Calculated properties

We ran r2SCAN+rVV10 on Fr2KTaPo4 (I-42m) and found that its volume is 47 Å^3/atom. When Pd12NbZr3 (P4/mmm) is calculated with r²SCAN, the volume is 16 Å^3/atom. We ran r2SCAN+rVV10 on Hg3GeTe2F6 (P-3m1) and found that its volume is 20 Å^3/atom. When C8H9F8N4NiSb (P4/nmm) is calculated with r2SCAN+rVV10, the volume is 10 Å^3/atom. We ran r²SCAN on Ta3Rh (P4/mmm) and found that its volume is 17 Å^3/atom. We ran r2SCAN+U+rVV10 on FeAuBrCl3 (P1) and found that its volume is 26 Å^3/atom. We ran r²SCAN on RuCuCsF6 (C2/c) and found that its volume is 16 Å^3/atom. We ran r²SCAN on Cu6Pd12Zr (R-3) and found that its volume is 14 Å^3/atom. We ran r2SCAN+rVV10 on Ag2Ca3Br8 (C2/m) and found that its volume is 30 Å^3/atom. We ran r²SCAN on Ni12Ge3Si (P4/mmm) and found that its volume is 11 Å^3/atom. When RhFrH4 (C2/c) is calculated with r²SCAN, the volume is 17 Å^3/atom. When SrScIn (P4/nmm) is calculated with r²SCAN, the volume is 32 Å^3/atom. We ran r²SCAN on AuAg2Ba6O (P2_1/c) and found that its volume is 38 Å^3/atom. When AlZn2Ag8 (C2/m) is calculated with r²SCAN, the volume is 16 Å^3/atom. We ran r²SCAN on Sc4SeS3 (P63/mmc) and found that its volume is 18 Å^3/atom. We ran r²SCAN on Zn2PdNi (P4/mmm) and found that its volume is 13 Å^3/atom. When Fe2Lu (P6_3/mmc) is calculated with r²SCAN, the volume is 16 Å^3/atom. When ZnTi3N (Pm-3m) is calculated with r²SCAN, the volume is 14 Å^3/atom. We ran r2SCAN+rVV10 on Tl3Tm2BiTe6 (C2/m) and found that its volume is 34 Å^3/atom. When Ba2PoO (P4/nmm) is calculated with r2SCAN+rVV10, the volume is 33 Å^3/atom. When Zn4ZrY (F-43m) is calculated with r²SCAN, the volume is 18 Å^3/atom. When VYbLi2F8 (I-4) is calculated with r2SCAN+U, the volume is 11 Å^3/atom. When TlBaSeBr (R-3m) is calculated with r2SCAN+rVV10, the volume is 37 Å^3/atom. When Au3PoO6 (C2/m) is calculated with r²SCAN, the volume is 15 Å^3/atom.